{"compound": "Ba3LaTe4", "space_group": "Cmmm", "method": "r2SCAN+rVV10", "mean Bader basin volume (Ba) [Å³]": 29.4, "mean Bader basin volume (La) [Å³]": 25.8, "mean Bader basin volume (Te) [Å³]": 51.8}
{"compound": "CaNiAlSi2", "space_group": "I-4m2, no. 119", "method": "DFT-r2SCAN", "colour CIELAB (L*)": 73, "colour CIELAB (a*)": 0.00, "colour CIELAB (b*)": 1, "colour CIELAB (C*)": 1}
{"compound": "Hf3Mo3AsP2", "space_group": "P-62m, no. 189", "method": "DFT-r2SCAN", "mean Bader charge (Hf) [e]": 1.56, "mean Bader charge (Mo) [e]": -0.11, "mean Bader charge (As) [e]": -1.14, "mean Bader charge (P) [e]": -1.61}
{"compound": "LaMgAuAl2", "space_group": "Imm2, no. 44", "method": "DFT-r2SCAN", "reflectance (450 nm) [%]": 56, "reflectance (550 nm) [%]": 59, "reflectance (633 nm) [%]": 60, "reflectance (650 nm) [%]": 60}
{"compound": "beta-Si3N4", "space_group": "P63/m", "measured": "Si3N4 (amorphous): band gap 5.0 eV (298 K)", "method": "DFT-HSE06", "theoretical band gap [eV]": 5.77}
{"compound": "C14H16Ag2F6N6O8S2", "space_group": "C2/m, no. 12", "method": "r2SCAN+rVV10", "mean Bader charge (Ag) [e]": 0.68, "mean Bader charge (C) [e]": 0.74, "mean Bader charge (O) [e]": -1.36, "mean Bader charge (N) [e]": -1.28, "mean Bader charge (H) [e]": 0.25, "mean Bader charge (S) [e]": 3.50}
{"compound": "PbO2", "space_group": "Pnma", "method": "DFT-r2SCAN", "elastic constant (C11) [GPa]": 142, "elastic constant (C12) [GPa]": 103, "elastic constant (C13) [GPa]": 73.6, "elastic constant (C22) [GPa]": 200, "elastic constant (C23) [GPa]": 51.7, "elastic constant (C33) [GPa]": 209}
{"compound": "Ba3WO6", "space_group": "P21/c", "method": "DFT-r2SCAN", "nearest neighbours (W–O) [Å]": 1.93, "nearest neighbours (Ba–O) [Å]": 2.58}
{"compound": "Ag9BS6", "space_group": "P1, no. 1", "method": "DFT-r2SCAN", "bulk modulus [GPa]": 57}
{"compound": "PdPtSe4", "space_group": "C2/m, no. 12", "method": "r2SCAN+rVV10", "permittivity at 633 nm (ε1)": 1.3, "permittivity at 633 nm (ε2)": 25}
{"compound": "SrLaAgTeS2", "space_group": "Cmcm, no. 63", "method": "r2SCAN+rVV10", "remark": "elastically unstable", "elastic constant (C11) [GPa]": 107, "elastic constant (C12) [GPa]": 27.9, "elastic constant (C13) [GPa]": 14.1, "elastic constant (C22) [GPa]": 53.6, "elastic constant (C23) [GPa]": 20.8, "elastic constant (C33) [GPa]": 67.7}
{"compound": "CrRhO4", "space_group": "Cmmm, no. 65", "method": "r2SCAN+U", "formation energy [eV/atom]": -1.56}
{"compound": "TiNb3Al2C2", "space_group": "P3m1, no. 156", "method": "DFT-r2SCAN", "mean interband ε2 from 800 to 2500 nm": 28}
{"compound": "Y2AgAuS4", "space_group": "P-6m2, no. 187", "method": "r2SCAN+rVV10", "hole mass (in the ab plane) [m_e]": 0.79, "hole mass (along c) [m_e]": 0.57}
{"compound": "Pd4GeAs", "space_group": "Pnma, no. 62", "method": "DFT-r2SCAN", "electrons per atom (filled shells, Pd 4d)": 9.2, "band centre from the Fermi level (filled shells, Pd 4d) [eV]": -3.55, "electrons per atom (filled shells, Ge 4s)": 1.4, "band centre from the Fermi level (filled shells, Ge 4s) [eV]": -9.90, "electrons per atom (filled shells, Ge 4p)": 2.7, "band centre from the Fermi level (filled shells, Ge 4p) [eV]": -4.66}
{"compound": "Rb2Li2CeS4", "space_group": "C2/m", "method": "r2SCAN+rVV10", "electrons per atom (filled shells, Rb 4p)": 6.0, "band centre from the valence band top (filled shells, Rb 4p) [eV]": -10.03, "electrons per atom (filled shells, Ce 5d)": 2.2, "electrons per atom (filled shells, Ce 4f)": 1.0, "band centre from the valence band top (filled shells, Ce 4f) [eV]": -0.60, "electrons per atom (filled shells, S 3p)": 4.9}